B2 rhodium aluminide in Pm3̄m, cubic | GGA-PBEsol | density of states within about 0.2 eV of the Fermi energy: 0.293 states/eV per atom | Fermi velocity averaged over the Fermi surface: 5.414 10⁵ m/s
RbNaF₂ in P4/mmm, tetragonal | GGA-PBEsol | ΔHf: -2.6 eV/atom
CuSn₄ in Ccce, orthorhombic | GGA-PBE | volume: 25 Å³/atom
Sc₃InAlN₅(010) surface in Imm2, orthorhombic, 4.5 Å film | vdW-DF | theoretical band-gap energy: 1.3 eV
Ga₃Al₂BAsSb₅ in Cm, monoclinic | PET-OMat-S (machine-learned potential) | ΔHf: 0.0 eV/atom
rutile-type silicon dioxide(001) surface, 12.1 Å film | r²SCAN | electron affinity χ: 3.6 eV [lab value: SiO2 (amorphous): electron affinity = 0.9 eV (298 K)]
Pt2GaSb in Pmn21 | PET-OMat-S (machine-learned potential) | K0: 126 GPa
CsSi in Cmcm | SCAN (remark: doubtful: it includes the strain energy of another functional's geometry) | ΔHf: 0.0 eV/atom